DFT results

MoScB3 in #63 by r²SCAN => spectral position of the reflectivity minimum 400 nm, reflectance at the dip minimum 42 %
Zn4LaCa3 in #123 by r²SCAN => spectral position of the reflectivity minimum 610 nm, reflectance at the dip minimum 56 %
IrLaGe in #198 by r²SCAN => spectral position of the reflectivity minimum 410 nm, reflectance at the dip minimum 44 %
Ti4C2BiAs in P-6m2 by r²SCAN => spectral position of the reflectivity minimum 410 nm, reflectance at the dip minimum 42 %
Zr2HfY3N6 in #12 by r²SCAN => spectral position of the reflectivity minimum 480 nm, reflectance at the dip minimum 2 %
ZnPt9Y2 in #123 by r²SCAN => spectral position of the reflectivity minimum 700 nm, reflectance at the dip minimum 48 %
Ca2NiZn3Ge4 in P-4m2 by r²SCAN => spectral position of the reflectivity minimum 560 nm, reflectance at the dip minimum 47 %
ThCoBN in P4/nmm by r²SCAN => spectral position of the reflectivity minimum 490 nm, reflectance at the dip minimum 36 %
Pd2FrSb in #59 by r2SCAN+rVV10 => spectral position of the reflectivity minimum 520 nm, reflectance at the dip minimum 33 %
NiMgP in #189 by r²SCAN => spectral position of the reflectivity minimum 670 nm, reflectance at the dip minimum 30 %
CoMoVTi in #99 by r²SCAN => spectral position of the reflectivity minimum 440 nm, reflectance at the dip minimum 57 %
In2Zn2Ba3 in #12 by r²SCAN => spectral position of the reflectivity minimum 570 nm, reflectance at the dip minimum 42 %
ZrCu5 in F-43m by r²SCAN => spectral position of the reflectivity minimum 520 nm, reflectance at the dip minimum 52 %
Au6La5Sr in #65 by r²SCAN => spectral position of the reflectivity minimum 720 nm, reflectance at the dip minimum 56 %
Ga3Ru4Sc in #47 by r²SCAN => spectral position of the reflectivity minimum 590 nm, reflectance at the dip minimum 35 %
Ga9HfSc2 in #123 by r²SCAN => spectral position of the reflectivity minimum 740 nm, reflectance at the dip minimum 62 %
NiSr2As3 in #69 by r²SCAN => spectral position of the reflectivity minimum 400 nm, reflectance at the dip minimum 33 %
Zr5NbRu4 in P4/mmm by r²SCAN => spectral position of the reflectivity minimum 400 nm, reflectance at the dip minimum 50 %
Y5IrSe4 in I4/mmm by r²SCAN => spectral position of the reflectivity minimum 540 nm, reflectance at the dip minimum 21 %
Mg4PtSn3 in P4/mmm by r²SCAN => spectral position of the reflectivity minimum 410 nm, reflectance at the dip minimum 58 %
Au2CaSi in #63 by r²SCAN => spectral position of the reflectivity minimum 600 nm, reflectance at the dip minimum 47 %
Al2Au2La in #129 by r²SCAN => spectral position of the reflectivity minimum 600 nm, reflectance at the dip minimum 48 %
Pa2H5 in Ibam by r²SCAN => spectral position of the reflectivity minimum 400 nm, reflectance at the dip minimum 32 %
ZnPtPdZr in #216 by r²SCAN => spectral position of the reflectivity minimum 540 nm, reflectance at the dip minimum 34 %